First-principles data

compound  symmetry  case  functional  remark  result
SnSi4C5  R3m  substitutional Sb impurity at the Si site (Sb_Si) (site 2 of 4), 1 in 12  DFT-LDA  doubtful  net spin magnetic moment per cell 0.312 μ_B; maximum site-projected spin moment 0.080 μ_B
CdZn3O4  P3m1  neutral Cd vacancy (site 2 of 2), 48-atom cell  DFT (PBE)  doubtful: the moment doesn't fit the electron count, so bands are partly filled on this k-mesh  net spin magnetic moment per cell 1.75 μ_B; maximum site-projected spin moment 0.371 μ_B
indium gallium nitride InGaN2  Pmc21  neutral In vacancy (V_In), 32-atom cell  DFT (PBEsol)  -  net spin magnetic moment per cell 3 μ_B; maximum site-projected spin moment 0.425 μ_B
magnesium zinc oxide MgZnO2  R-3m  substitutional N impurity at the O site (N_O), 1 in 14  PBE+D3  -  net spin magnetic moment per cell 1 μ_B; maximum site-projected spin moment 0.470 μ_B
magnesium zinc oxide Mg2ZnO3  C2/m  substitutional Au impurity at the Mg site (Au_Mg) (site 1 of 2), 1 in 12  mBJ  -  net spin magnetic moment per cell 1 μ_B; maximum site-projected spin moment 0.512 μ_B
monoclinic HfO2  P21/c  Sc substituting for Hf, 1 in 8  r2SCAN meta-GGA  -  net spin magnetic moment per cell 1 μ_B; maximum site-projected spin moment 0.172 μ_B
sodium sulfide NaS  P31m  neutral H interstitial (H_i), 36-atom cell  vdW-DF-cx  doubtful  net spin magnetic moment per cell 0.087 μ_B; maximum site-projected spin moment 0.023 μ_B
EuAgAs  P63/mmc  Sn substituting for As, 25% Sn  DFT-LDA  -  net spin magnetic moment per cell 27.42 μ_B; maximum site-projected spin moment 6.724 μ_B
WSeTe  -  substitutional Sb impurity at the W site (Sb_W) in a sheet, 1 in 12  PW91  doubtful  net spin magnetic moment per cell 1 μ_B
strontium titanium oxide SrTiO3  R3m  substitutional vanadium impurity at the Ti site, 25% V  DFT (PBE)  doubtful  net spin magnetic moment per cell 0.936 μ_B
magnesium zinc tin oxide MgZnSn2O6  R3  neutral Zn antisite on the Sn site (Zn_Sn) (site 2 of 2), 40-atom cell  PBE+D3(BJ)  -  net spin magnetic moment per cell 2 μ_B; maximum site-projected spin moment 0.234 μ_B
Al7P4As3  R3m  neutral As vacancy (V_As) (site 2 of 3), 42-atom cell  DFT (PBE)  doubtful  net spin magnetic moment per cell 0.111 μ_B; maximum site-projected spin moment 0.006 μ_B
beta-BeO  -  substitutional Li impurity at the Be site (Li_Be), 1 in 16  DFT (PBEsol)  doubtful: the moment doesn't fit the electron count, so bands are partly filled on this k-mesh  net spin magnetic moment per cell 0.593 μ_B; maximum site-projected spin moment 0.099 μ_B
B1 RbBr  -  substitutional S impurity at the Br site (S_Br), 12.5% S  WC  -  net spin magnetic moment per cell 1 μ_B; maximum site-projected spin moment 0.849 μ_B
AlBNP  P3m1  Sn substituting for Al, 1 in 9  PBE+D3(BJ)  doubtful: the moment doesn't fit the electron count, so bands are partly filled on this k-mesh  net spin magnetic moment per cell 0.555 μ_B; maximum site-projected spin moment 0.035 μ_B
beta-Mg2P2O7  C2/m  Ge substituting for P, 16.7% Ge  PBE+D3  -  net spin magnetic moment per cell 1 μ_B; maximum site-projected spin moment 0.292 μ_B